First-principles data

β-Si3N4(0001) with surface densities of 6.0 nm⁻² for NH2 and 6.0 nm⁻² for NH, band of the N-H stretch of hydrogen-bonded NH bonded to two Si (one mode per cell) at the reacting site after the step N-H* + HfI4 → N-HfI3* + HI, cell area 1.5 nm²
functional: r2SCAN+rVV10
remark: such values missed their lab check in r2SCAN+rVV10; the product may have lower forms; rough for a hydrogen-bonded group
0→1 transition wavenumber (Morse oscillator estimate): 2877 cm⁻¹

hydroxylated α-Al2O3(0001), with 15.3 bridging OH per nm², band of the O-H stretch of hydrogen-bonded OH bonded to two Al (the lower in wavenumber of 2 such; one mode per cell) at the reacting site before the step O-H* + O-Hf(OH)3* → (O)2Hf(OH)2* + H2O (earlier: HfCl4 binds at O-H and loses Cl as HCl, then H2O replaces the grafted group's Cl with OH, releasing HCl (three times)), 1.4 nm² cell
functional: r2SCAN+rVV10
remark: such values missed their lab check in r2SCAN+rVV10; rough for a hydrogen-bonded group
0→1 transition wavenumber (Morse oscillator estimate): 3365 cm⁻¹